Computed values

Task: estimate the PBEsol ΔSCF on r2SCAN geometries result for a Ta atom (bonded to 5 N at 2.18 to 2.30 Å, 1 O at 2.41 Å and 1 Ta at 2.81 Å; in the electrode's outer plane) in a stack of amorphous Al2O3 between TaN(001) electrodes (remark: atoms' shifts narrowly missed their lab check; one small model of the interface; the stack has a lower, rebuilt form).
Answer: Ta 4f BE shift vs. TaF5(g) (solid from E_F, gas from E_vac) -11.36 eV, Ta 4f BE shift vs. the electrode-interior average -0.02 eV, tantalum 4f binding energy shift excluding final-state screening, measured from the average line inside the electrode -0.03 eV and core-hole screening contribution to the Ta 4f binding energy shift from the average line position inside the electrode 0.01 eV

Q: What does r2SCAN meta-GGA give for a free-standing 0.69 nm thick (100) film of NbAs (I4_1md, No. 109) (4-atomic-layer slab, ordered O adsorption on the top side at a coverage of 2.4 × 10¹⁴ atoms/cm²) (remark: a slightly lower magnetic state may exist)?
A: The N(E_F) per atom of the conductor is 0.644 states/(eV atom).

Task: estimate the r2SCAN meta-GGA result for the C_O defect in HfZrO4 (Pc, No. 7) (at an O site coordinated by 2 Hf and 2 Zr (mean distance 2.19 Å), magnetic moment 0 μB in charge state +2 and 1 μB in charge state +1, metastable configuration in charge state +2) (remark: one charge is never the lowest (negative U); the host also self-traps holes; such energies were too low in their lab check).
Answer: vertical emission energy for radiative hole capture at charge state +1 0.73 eV and vertical valence-band-to-defect transition energy, initial charge +2 3.25 eV

Q: What does r2SCAN meta-GGA give for zinc solute at the Σ5 (210)[001] coincidence-site-lattice symmetric tilt boundary in bcc tungsten (segregation site: most compressed W, boundary area per solute atom = 0.90 nm²) (remark: this method missed its lab check)?
A: The segregation energy from substitutional solution in bulk tungsten (negative when the solute is bound) is -0.68 eV.

Q: What does r2SCAN meta-GGA give for the 11 O atoms (those within 4 Å of the defect) at interstitial H (charge -1; as H on metal; nearest metals Zn at 1.7 Å, Zn at 1.8 Å, Zn at 2.9 Å, Zn at 2.9 Å and In at 3.1 Å) in amorphous In-Ga-Zn-O (In:Ga:Zn = 5:1:6) (remark: not checked against measurements; a learned potential made the glass; usually not the lowest form at this charge; without the cell's charged background, about 0.2 eV higher per unit of positive charge)?
A: The average initial-state O 1s BE shift vs. the same atoms in the defect-free cell is -0.11 eV.

Q: What does r2SCAN+rVV10 give for an In atom (bonded to 3 Cl, and to O of the surface) of intact adsorbed InCl3 on (101)-oriented α-cristobalite SiO2 with surface concentrations of 2.4 × 10¹⁴ OSi(CH3)3/cm² and 2.4 × 10¹⁴ OH/cm² (surface coverage 0.61 nm⁻²) (remark: one of several forms of this termination)?
A: The shortest In–Cl bond is 2.32 Å, the longest In–Cl bond length is 2.34 Å, the In(adsorbate)-O(surface) bond distance is 2.23 Å and the vertical offset Δz from the highest non-H atom of the pre-adsorption surface is -1.5 Å.

Task: estimate the PBE0-D3(BJ)/SMD//B3LYP-D4 result for the aqueous cleavage of the Ta-O bond of TaO(OH)2-OTaO(OH)2 (a cluster model of Ta2O5) by oxalic acid (plus 3 explicit H2O, etchant conc. 1 M, route beginning with attachment of the incoming group to the metal) (remark: this method missed its lab check; the metal has fewer neighbors than in many solids, so may react far more easily than its film; the metal may hold too few waters; ωB97M-V's barriers on metals are below measured ones; forms with a further bridge, which can be much lower, were left out).
Answer: activation free energy at 25 °C (largest rise from the reactants or any earlier minimum) 58.5 kJ mol⁻¹ and log10 of the Eyring rate constant per bond (s⁻¹) at 25 °C and 1 M etchant 2.6

Task: estimate the r2SCAN+rVV10 result for polar o-HfO2 co-doped on the cation sublattice with Y (6.25%) and P (6.25%) (zero stress, single Hf28Y2P2O64 SQS, homogeneous polarization switching via Pbcm, O ions crossing the cation planes) (remark: not checked against measurements).
Answer: barrier height for polarization switching 201.2 meV per formula unit, energy offset of the reversed-polarization state from the starting state, without dopant migration -3.7 meV per formula unit and half the switched polarization along c 82.0 μC/cm²